First-principles data

| crystal | system | method | remark | Zn 1s XPS binding energy shift (initial-state approximation) referenced to the mean of all Zn sites in the defect-free film [eV] | Zn 1s BE shift (initial state only, same atom, defective minus pristine) [eV] |
|---|---|---|---|---|---|
| a-InGaZnO4 | Zn atom (bonded to 5 O; to 4 O without the defect; 3.77 Å from the defect) at an O vacancy (charge +2; the missing O was bonded to 1 In, 1 Ga and 1 Zn; nearest metals In at 2.1 Å, Ga at 2.3 Å, Zn at 2.4 Å, In at 3.0 Å and In at 3.4 Å) | r2SCAN | not checked against measurements; a learned potential made the glass; without the cell's charged background, about 0.2 eV higher per unit of positive charge; with the core hole its sign may differ | 0.38 | -0.15 |